Calculated properties

HSE06 gives W on Hf's site next to a vacancy of O in HfZrO4 (space group Pc) (polar orthorhombic phase, Hf and Zr in alternate (001) planes, charge -1, spin 1/2, on the O site with 1 Hf and 2 Zr at a mean 2.11 Å, about C1 symmetry, nucleus: O with 2 Zr at 2.02 to 2.19 Å and 1 Hf at 2.11 Å, 3.56 Å from the atom with the most spin) (remark: this charge is never the stable one; the ground state is unsure) an isotropic ¹⁷O hyperfine coupling a of -4.31 MHz, an axial ¹⁷O hyperfine coupling b (A∥ = a + 2b) of -1.57 MHz, a quadrupole coupling eQVzz/h of ¹⁷O of 1.38 MHz, a field-gradient asymmetry η of 0.60, a net spin on the atom (in its Voronoi cell) of 0.015 electrons and a net s spin on the atom (in its PAW sphere) of 0.001 electrons.